Simulation summary

[r²SCAN+D3(BJ)] 1T-HfSe2 (P-3m1), +1.5% shear strain between [1-100] and [0001] (remark: without LO-TO splitting): highest-frequency Γ mode without LO–TO splitting = 222 cm-1
[OFR2] Ga4NP3 (Pmm2, #25) (remark: doubtful: the gap is so narrow that the bands may be crossed or inverted): calculated band gap = 0.0 eV
[r2SCAN] In8PAs3Sb4 (R3m) (remark: metallic, and in good metals electrons carry most of the heat; the lattice part leaves out scattering by electrons, so may be too high): minimum optical phonon frequency ω_min at the Γ point (imaginary modes negative) = 20.36 cm-1, isotropic average of the lattice thermal conductivity tensor at 300 K = 8.852 W m⁻¹ K⁻¹, lattice thermal conductivity κ⊥ (normal to c) at 300 K = 9.468 W m⁻¹ K⁻¹, lattice thermal conductivity κL along c at 300 K = 7.620 W m⁻¹ K⁻¹, isotropic average of the lattice thermal conductivity tensor at 300 K in the absence of isotopic disorder = 8.879 W m⁻¹ K⁻¹
[HSE06] YZrBi (I4/mmm): N(E) within ~0.2 eV of EF = 0.807 states/eV per atom, Voigt–Reuss–Hill shear modulus = 42.12 GPa, polycrystalline Young's modulus (Hill) = 107.2 GPa, stiffness matrix element C11 = 113.4 GPa, stiffness matrix element C12 = 71.57 GPa, stiffness matrix element C13 = 45.99 GPa